Formula, Symmetry, System, Theory, Result
Y2HfIrSi2 (yttrium hafnium iridium silicide), P-4m2, -, DFT (r2SCAN), unit-cell parameter a 4.024 Å; c lattice constant 7.463 Å; D_calc 8.309 g cm⁻³; nearest-neighbor distance averaged over all atoms 2.780 Å; avg. distance from Hf to its 8 NNs 2.769 Å
Pt-Cu-Al compound Pt4Cu3Al3, P1, -, DFT (r2SCAN), unit-cell parameter a 4.114 Å; b-axis lattice constant 5.157 Å; c lattice constant 7.287 Å
beta1-AlCu3, Fm-3m, "Cd replacing Al, 1 out of 8", DFT (r2SCAN), unit-cell parameter a 5.812 Å; ⟨d⟩ from the doped site to its 8 NNs 2.595 Å; atomic volume change ΔΩ/Ω0 1.544 %
Al3BP3As, Pmm2, "Si substituting for P (next to 2 Al and 2 B), 1 in 12", hybrid DFT (HSE06), unit-cell parameter a 3.711 Å; b-axis lattice constant 7.437 Å; c lattice constant 5.403 Å; ⟨d⟩ from the doped site to its 4 NNs 2.315 Å; atomic volume change ΔΩ/Ω0 0.528 %
Hf3S2Se6Zr, Pm, -, HSE06+D3, unit-cell parameter a 6.290 Å; b-axis lattice constant 3.716 Å; c lattice constant 12.86 Å; D_calc 6.432 g cm⁻³; nearest-neighbor distance averaged over all atoms 2.607 Å; angle between the a and c axes of the conventional cell 90.17 deg
AlIn2NP2, P1, "C replacing N (next to 4 In), 1 out of 4", DFT (r2SCAN), unit-cell parameter a 3.808 Å; b-axis lattice constant 6.812 Å; c lattice constant 10.15 Å; ⟨d⟩ from the doped site to its 4 NNs 2.209 Å; atomic volume change ΔΩ/Ω0 0.127 %
Ge2NbSb2Zr, P4mm, -, DFT (r2SCAN), unit-cell parameter a 3.773 Å; c lattice constant 8.482 Å
AsMnO6Sr2, I4/m, -, DFT (PBEsol), unit-cell parameter a 5.392 Å; c lattice constant 7.716 Å
Mg-Pd-Al compound MgPd5Al2, Fmmm, -, DFT (r2SCAN), unit-cell parameter a 5.779 Å; b-axis lattice constant 5.785 Å; c lattice constant 14.09 Å; D_calc 8.604 g cm⁻³; nearest-neighbor distance averaged over all atoms 2.626 Å; avg. distance from Al to its 12 NNs 2.677 Å
Hf2Zr2VS10 (hafnium zirconium vanadium sulfide), C2/m, "Ti replacing Zr, 1 out of 4", r2SCAN+D3(BJ), unit-cell parameter a 21.86 Å; b-axis lattice constant 3.570 Å; c lattice constant 8.446 Å; ⟨d⟩ from the doped site to its 6 NNs 2.441 Å; atomic volume change ΔΩ/Ω0 -1.819 %
Mg4In3Al, P4/mmm, -, DFT (r2SCAN), unit-cell parameter a 3.168 Å; c lattice constant 17.28 Å; D_calc 4.487 g cm⁻³; nearest-neighbor distance averaged over all atoms 3.086 Å; avg. distance from Al to its 12 NNs 3.047 Å
Ni2Zr2Ge3, P21/m, "Mn substituting for Ni, 1 in 8", DFT (r2SCAN), unit-cell parameter a 3.928 Å; b-axis lattice constant 6.592 Å; c lattice constant 8.745 Å; ⟨d⟩ from the doped site to its 10 NNs 2.602 Å; atomic volume change ΔΩ/Ω0 0.176 %